DFT results

orthorhombic Sr₄(CN₂)N₂ (Pnma, no. 62) was studied in the study of doping limits (r2SCAN, against HSE06's band edges), where its n-type doping limit below the conduction-band bottom equals -0.15 eV and its p-type doping limit above the valence-band top equals 0.69 eV.